Calculated properties

Ca2Pd2In (C2/c) was studied in r²SCAN, where its mean distance from Ca to its 15 nearest neighbours equals 3.416 Å.